| formula | space group | system | functional | result |
|---|---|---|---|---|
| (010) Zr<sub>3</sub>MoRu<sub>2</sub>Si<sub>3</sub> surface | Amm2, No. 38 | 11.8 Å film | PBEsol | electronic density of states near the Fermi level (within about 0.2 eV) 0.641 states/eV per atom |
| CaCuPtO<sub>4</sub> | Imma, No. 74 | - | LC-ωPBE | theoretical largest energy gap near the Fermi level 8.195 eV; theoretical energy separation between the highest filled and lowest empty states 8.195 eV; maximum atom-resolved spin moment 0.712 μ_B |